DFT results

At the DD-PBE0 on HSE06 geometries level, F on O's site next to La on Hf's site in HfO2 (Pca21) (charge -1, spin 1/2, on the O site with 3 Hf at a mean 2.10 Å, about C1 symmetry) (remark: this charge is never the stable one; the electron may be partly the host's own) shows a total net spin on fluorine atoms of 0.01 electrons, a total net spin on hafnium atoms of 0.62 electrons, a total net spin on lanthanum atoms of 0.00 electrons and a total net spin on oxygen atoms of 0.37 electrons. According to HSE06 hybrid DFT, a Mg monovacancy adjacent to a F atom occupying an O lattice site (VMg–FO) in magnesium oxide (charge 0, spin 1/2, about C4v symmetry) (remark: HSE06, which gave the structure, may spread the hole too far) has a total net spin on fluorine atoms of 0.00 electrons, a total net spin on magnesium atoms of -0.02 electrons and a total net spin on oxygen atoms of 1.02 electrons. According to HSE06 hybrid DFT, interstitial F adjacent to a N atom occupying an O lattice site (F_i–N_O) in monoclinic zirconium dioxide (charge -1, spin 1/2, on the O site with 3 Zr at a mean 2.09 Å, about C1 symmetry) (remark: this charge is never the stable one) has a total net spin on fluorine atoms of 0.08 electrons, a total net spin on nitrogen atoms of 0.80 electrons, a total net spin on oxygen atoms of 0.12 electrons and a total net spin on zirconium atoms of 0.00 electrons. According to DD-PBE0 on HSE06 geometries, F on O's site next to Ti on Hf's site in HfZrO4 (Pc) (polar orthorhombic phase, Hf and Zr in alternate (001) planes, charge 0, spin 1/2, on the O site with 2 Hf and 1 Zr at a mean 2.11 Å, about C1 symmetry) has a total net spin on fluorine atoms of 0.01 electrons, a total net spin on hafnium atoms of 0.00 electrons, a total net spin on oxygen atoms of 0.07 electrons, a total net spin on titanium atoms of 0.90 electrons and a total net spin on zirconium atoms of 0.01 electrons. According to PBEsol on HSE06 geometries, interstitial F adjacent to a Sn atom occupying a Ga lattice site (F_i–Sn_Ga) in gallium nitride (charge +1, spin 1/2, about C1 symmetry) has a total net spin on fluorine atoms of 0.07 electrons, a total net spin on gallium atoms of 0.01 electrons, a total net spin on nitrogen atoms of 0.92 electrons and a total net spin on tin atoms of 0.00 electrons. At the PBEsol on HSE06 geometries level, interstitial F adjacent to a S atom occupying an O lattice site (F_i–S_O) in α-quartz silica (charge 0, spin 1/2, about C1 symmetry) shows a total net spin on fluorine atoms of 0.00 electrons, a total net spin on oxygen atoms of 0.21 electrons, a total net spin on sulfur atoms of 0.77 electrons and a total net spin on silicon atoms of 0.01 electrons.